Computed values

r²SCANh gives Li2MnSiSe4 [I-42m, #121] (biaxially strained by +2.25% in the (001) plane) a calculated band gap of 2.93 eV.